At the r2SCAN+SOC level, the (100) surface of In3Ga2Sn2 [C2/m] (15.3 Å film) (remark: doubtful) shows a density of states within about 0.2 eV of the Fermi level of 0.372 states/eV per atom.

At the r²SCAN level, Ni at the Co position in tetragonal CoCr2Rh9 [P4/mmm, #123] (substitution level 1/4) (remark: doubtful) shows a lattice constant a of 3.767 Å, a lattice constant c of 11.32 Å, a mean distance from the doped site to its 12 nearest neighbours of 2.658 Å and a change in volume per atom of -0.003 %.

According to rev-vdW-DF2, a trigonal B3GaN3P(11-20) slab [P3m1, #156] (7.2 Å slab) has an electron affinity of 4.1 eV.

At the sX-LDA level, a neutral missing Sb atom (site 7 of 7) in rhombohedral Al6GaSb7 [R3m, #160] (42 atoms per supercell) (remark: doubtful) shows a net spin moment of the cell of 0.500 μB and a largest spin moment on one atom of 0.056 μB.